r²SCAN+rVV10 gives the reaction Mg-O + NH3 → Mg-NH2 + H-O of one molecule with one Mg-O bond in MgSiO3 glass (at one 1.88 Å bond picked for a low product, with the attacked Mg bonded to 4 O, and the leaving O to 1 Si and 2 Mg at angles of 118° and 119° to the bond, in the product) (remark: a learned potential made the glass; other bonds change too; the attacked bond doesn't fully break) a distance from the attacked Mg to the leaving O of 2.12 Å, a distance from the attacked Mg to the molecule's N of 2.06 Å, a distance from the molecule's N to the transferred H of 4.04 Å and a distance from the leaving O to the transferred H of 0.98 Å.